Crystal & Method & Remark & Result \\
\hline
film of B₁₃C₂ (0001) [R3̄m] on BaTiO₃ (100) [Amm2] & r2SCAN+rVV10 & this method failed a lab check: work of separation & ideal work of separation 2.92 J/m² \\
film of TmMg (110) [Pm3̄m] on La₂BiO₂ (101) [I4/mmm] & r2SCAN+rVV10 & - & ideal work of separation 1.87 J/m²; minimum distance across the interface d_min 2.09 Å; contact potential difference Φ(TmMg) − Φ(La₂BiO₂) 0.660 eV \\
film of FeNi₃ (111) [Pm3̄m] on Ni (111) [Fm3̄m] & r2SCAN+rVV10 & - & ideal work of separation 5.04 J/m²; minimum distance across the interface d_min 2.46 Å; contact potential difference Φ(FeNi₃) − Φ(Ni) 0.218 eV \\
film of Nb₅Ge₃ (101) [I4/mcm] on LaNbO₄ (010) [C2/c] & r2SCAN+rVV10 & this method failed a lab check: work of separation & ideal work of separation 1.35 J/m² \\
Fd-3m Gd2Sn2O7(110) on Fd-3m Si(110) & r2SCAN+rVV10 & - & ideal work of separation 1.79 J/m²; minimum distance across the interface d_min 1.64 Å; interface dipole potential -0.731 eV \\
film of YN (100) [Fm3̄m] on Sc₂O₃ (100) [Ia3̄] & r2SCAN+rVV10 & - & ideal work of separation 1.33 J/m²; minimum distance across the interface d_min 2.06 Å; interface dipole potential 0.481 eV \\
film of Ga₂O₃ (100) [C2/m] on SrS (100) [Fm3̄m] & r2SCAN+rVV10 & - & ideal work of separation 0.501 J/m²; minimum distance across the interface d_min 2.60 Å; interface dipole potential 0.983 eV \\
film of HoAs (100) [Fm3̄m] on Te (101̄0) [P3₁21] & r2SCAN+rVV10 & this method failed a lab check: work of separation & ideal work of separation 0.490 J/m² \\
P42/mnm TiO2(100) on F-43m AlSb(110) & r2SCAN+rVV10 & - & ideal work of separation 1.08 J/m²; minimum distance across the interface d_min 1.79 Å; interface dipole potential 0.110 eV \\
Fm-3m Al(111) on Pbca ZnAs(001) & r2SCAN+rVV10 & this method failed a lab check: work of separation & ideal work of separation 1.02 J/m² \\
film of MnPt (101) [P4/mmm] on GeO₂ (100) [P4₂/mnm] & r2SCAN+rVV10 & this method failed a lab check: work of separation & ideal work of separation 1.50 J/m² \\
film of RbF (100) [Fm3̄m] on CuInS₂ (101) [I4̄2d] & r2SCAN+rVV10 & - & ideal work of separation 0.465 J/m²; minimum distance across the interface d_min 2.10 Å; interface dipole potential -2.20 eV \\
Fm-3m PbSe(100) on P4/nmm Bi2OS2(001) & r2SCAN+rVV10 & - & ideal work of separation 0.397 J/m²; minimum distance across the interface d_min 3.27 Å; interface dipole potential -0.0922 eV \\
film of ThO₂ (110) [Fm3̄m] on SrCN₂ (011̄2) [R3̄m] & r2SCAN+rVV10 & - & ideal work of separation 1.60 J/m²; minimum distance across the interface d_min 2.60 Å; interface dipole potential -0.937 eV \\
film of YOF (0001) [R3̄m] on Ca₃GeO (110) [Imma] & r2SCAN+rVV10 & - & ideal work of separation 1.46 J/m²; minimum distance across the interface d_min 2.13 Å; interface dipole potential -1.42 eV \\
film of ThN (111) [Fm3̄m] on Lu₂Si₂O₇ (010) [C2/m], coincidence cell 3 & r2SCAN+rVV10 & this method failed a lab check: work of separation & ideal work of separation 1.72 J/m² \\
film of Ta₂Si (101) [I4/mcm] on BAs (110) [F4̄3m] & r2SCAN+rVV10 & this method failed a lab check: work of separation & ideal work of separation 2.88 J/m² \\
film of Cu (111) [Fm3̄m] on Al₅C₃N (0001) [P6₃/mmc] & r2SCAN+rVV10 & this method failed a lab check: work of separation & ideal work of separation 1.40 J/m² \\
Fm-3m Au(110) on F-43m InP(110) & r2SCAN+rVV10 & this method failed a lab check: work of separation & ideal work of separation 1.58 J/m² \\
film of PaN (100) [Fm3̄m] on Ba₃SnO (100) [Pm3̄m] & r2SCAN+rVV10 & - & ideal work of separation 1.27 J/m²; minimum distance across the interface d_min 2.99 Å; contact potential difference Φ(PaN) − Φ(Ba₃SnO) -0.232 eV \\
film of ZrO₂ (100) [P4₂/nmc] on B₆O (011̄2) [R3̄m] & r2SCAN+rVV10 & - & ideal work of separation 2.84 J/m²; minimum distance across the interface d_min 1.44 Å; interface dipole potential -2.17 eV \\
film of Na₃OCl (110) [Pm3̄m] on CuGaTe₂ (110) [I4̄2d] & r2SCAN+rVV10 & - & ideal work of separation 1.04 J/m²; minimum distance across the interface d_min 1.81 Å; interface dipole potential -3.12 eV \\
film of Ta₅Si₃ (110) [I4/mcm] on Ag (111) [Fm3̄m], coincidence cell 2 & r2SCAN+rVV10 & - & ideal work of separation 2.83 J/m²; minimum distance across the interface d_min 2.61 Å; contact potential difference Φ(Ta₅Si₃) − Φ(Ag) -0.278 eV \\
Fm-3m NbN(100) on Cmcm BaZnOS(010) & r2SCAN+rVV10 & this method failed a lab check: work of separation & ideal work of separation 0.651 J/m² \\
Pnma CaZrO3(001) on P-4m2 InGaP2(100) [zincblende (110)] & r2SCAN+rVV10 & - & ideal work of separation 1.33 J/m²; minimum distance across the interface d_min 1.89 Å; interface dipole potential -1.58 eV \\
Pmmn Ag3Sn(001) on P42/nmc HfO2(001), fit 3 & r2SCAN+rVV10 & this method failed a lab check: work of separation & ideal work of separation 0.539 J/m² \\
F-43m CdSe(110) on F-43m CuI(110) & r2SCAN+rVV10 & - & ideal work of separation 0.734 J/m²; minimum distance across the interface d_min 2.35 Å; interface dipole potential 0.0986 eV \\
film of ScNbO₄ (110) [P2/c] on BaSnF₆ (011̄2) [R3̄] & r2SCAN+rVV10 & - & ideal work of separation 1.26 J/m²; minimum distance across the interface d_min 2.00 Å; interface dipole potential 0.0995 eV \\
film of ThOS (001) [P4/nmm] on Ba₂SnO₄ (001) [I4/mmm] & r2SCAN+rVV10 & - & ideal work of separation 0.620 J/m²; minimum distance across the interface d_min 3.09 Å; interface dipole potential 1.34 eV \\
film of Bi₄Se₃ (0001) [R3̄m] on TiN (100) [Fm3̄m] & r2SCAN+rVV10 & - & ideal work of separation 0.653 J/m²; minimum distance across the interface d_min 2.86 Å; contact potential difference Φ(Bi₄Se₃) − Φ(TiN) 1.83 eV \\
film of MoO₂ (100) [P2₁/c] on Mo₅Si₃ (101) [I4/mcm], coincidence cell 2 & r2SCAN+rVV10 & - & ideal work of separation 2.42 J/m²; minimum distance across the interface d_min 1.76 Å; contact potential difference Φ(MoO₂) − Φ(Mo₅Si₃) -0.351 eV \\
film of SrNb₂O₆ (010) [P2₁/c] on Si (110) [Fd3̄m] & r2SCAN+rVV10 & - & ideal work of separation 1.42 J/m²; minimum distance across the interface d_min 1.72 Å; interface dipole potential -1.70 eV \\